Simulation summary

When monoclinic SbPSSe2 in Cm is calculated with HSE06+D3(BJ) (remark: doubtful: the cell and its end members may not have kept one structure), the formation energy referenced to the C2/m phases of P2SSe2 and Sb2SSe2 is 47.70 meV per atom.